Computed values

Task: estimate the PBEsol on rescaled r2SCAN geometries result for cleavage through a sheet of Pd on Ru sites in the (0001) plane of Ru (P63/mmc) (3.95 Pd per nm² or 1 per 4 primitive cells of the plane, neutral cell, cut between atomic planes 2.13 Å apart) (remark: not checked against measurements).
Answer: relaxed work of separation (both faces together) 5.53 J/m²